Computed values

formula  space group  system  theory  theoretical specific capacity for lithium insertion [mAh/g]
cobalt tetrafluoride (CoF4)  P-1, No. 2  element: Li  derived from the filling of voids (a learned potential's choice of filling)  65
CrSrTeO6  P312, No. 149  -  derived from the filling of voids (a learned potential's choice of filling)  72